DFT results

With harmonic transition-state theory on rev-vdW-DF2, we obtain for SiH3Cl* dissociating into SiH2Cl* and H* on Ni/Si-terminated NiSi (111) precovered with 1.9 1-dimethylamino-2-propoxide per square nanometre (1.54 nm² cell, dmap: 1-dimethylamino-2-propoxide) (remark: this method missed its lab check on clean surfaces' barriers; the layer has a lower arrangement that the search missed) a log10(k_f/s⁻¹) at 200 °C of 11.4, a log10(k_f/s⁻¹) at 300 °C of 11.6, a log10(k_f/s⁻¹) at 400 °C of 11.8 and a common logarithm of the reaction probability per surface collision from the gas phase at 300 °C, layer blocking not included of -0.1. Calculations on one Mn atom on free-standing pristine graphene, at 2% biaxial tension with rev-vdW-DF2 on r2SCAN+rVV10 geometries (remark: the same calculation in r2SCAN+rVV10 missed its lab check; may not be converged) yield an E_ads at the most favorable site, referenced to the isolated atom, positive for binding of 0.33 eV and a ΔE_TS for atom permeation, referenced to the gas-phase atom of 6.55 eV. With HSE06 hybrid DFT, we obtain for Ni on Ti's site in tetragonal PbTiO3 (space group P4mm) (remark: this method missed its lab check on levels) an emission FWHM at 300 K for electron capture in charge state -1 of 0.61 eV. With ωB97X-D3(BJ), we obtain for the transition state of the gas-phase oxidative addition Pt(CH2CHCH2)2 + H2O → PtH(CH2CHCH2)2(OH) (singlet path) an absolute frequency of the imaginary mode of 1038 cm^-1 and a net charge of the first reactant fragment from Hirshfeld population analysis of 0.16 e. Calculations on a perovskite SrZrO3/BaZrO3 (111) superlattice (1 and 1 cation planes in turn, stress-free, space group Pmn21) with HSE06 on r2SCAN+rVV10 geometries (remark: not checked against measurements) yield a theoretical band gap E_g of 5.12 eV. Calculations on the Si primary knock-on atom (PKA) in Si3N4 (β-Si3N4, 4-coordinated (N), 182 atoms at 0 K, PKA along hexagonal [-0.54 0.06 0.49 -1], 34° from the nearest bonded-neighbour direction, 0.3 Å impact parameter on the Si atom 3.0 Å ahead, single MD trajectory, E_R = 97.2 eV) with RPBE on r2SCAN geometries (remark: not checked against measurements) yield a stored energy E_stored of the displacement damage after structural relaxation of 18.65 eV. With r2SCAN+rVV10, we obtain for a gain peak (mostly the antisymmetric C-H stretch of CH3 bonded to C) in the infrared difference spectrum (after less before, reacting groups only, field normal to the surface, 20 cm-1 line width) of the step Si-H* + Hf(NEtMe)4 → Si-Hf(NEtMe)3* + HNEtMe on H-saturated Si0.5Ge0.5(100)-(2×1) with one H per dimerized surface atom (1.2 nm² surface cell) (remark: one random arrangement of the alloy; the product may have lower forms) a harmonic frequency of 3091 cm^-1. With r2SCAN meta-GGA, we obtain for interstitial Ga diffusion in TiSi2 (space group Cmcm) (axes a < c < b) (remark: not checked against measurements) a migration barrier E_m (∥ [100]) of 1.13 eV, a migration barrier within the (010) plane of 1.18 eV, a migration energy for three-dimensional diffusion of 2.24 eV, a formation energy of the highest transition state for Ga migration, referenced to bulk Ga of 5.41 eV, a true interstitial energy above the ground-state configuration on a host lattice site of 0.42 eV and an activation energy for migration as a true interstitial, with no stop on a host atom's site of 2.03 eV.